Calculated properties

The recoil ejection of Cl from the surface of initially bare amorphous HfO2 surface with O replaced by 2 Cl (0.8 per nm²) (T = 0 K, cell area A = 1.19 nm², outward recoil ⊥ surface, Cl bound to 2 substrate Hf atoms, height −0.44 Å relative to the topmost atom) was studied in r2SCAN molecular dynamics (remark: not checked against measurements; the fragment may still share charge with the slab where its flight was stopped; a learned potential made the glass), where its outward kinetic energy left to the Cl once it has escaped (estimated after a recoil of 7.342 eV) equals 0.41 eV.